Calculated properties

r2SCAN gives a neutral Sr interstitial in Sr2Cu4ZnSi3 [P-4m2] (30-atom cell) a density of states within about 0.4 eV of the Fermi level of 0.361 states/eV per atom. PBEsol predicts that neutral Ga on the Y site (GaY) in Y3RhGa3Si2 [P31m, #157] (27-atom supercell) has a density of states within about 0.4 eV of the Fermi level of 0.341 states/eV per atom. optPBE-vdW gives a neutral Ti vacancy in Hf2TiTe6 [P-3m1] (36-atom cell) (remark: doubtful: the average over energy may be far from the value at the Fermi level itself, and can even change the other way) a density of states within about 0.4 eV of the Fermi level of 0.357 states/eV per atom. PBEsol+SOC gives A15 V3Pd [Pm-3n] a density of states within about 0.4 eV of the Fermi level of 1.362 states/eV per atom.